DFT results

formula  space group  functional  remark  result
Ti3Cu2  I4/mmm, tetragonal  SevenNet-0 (machine-learned potential)  without LO-TO splitting  highest optical phonon frequency at Γ 226 cm-1
LaPdMnGe2  I-4m2  r²SCAN+rVV10  -  formation enthalpy -0.83 eV per atom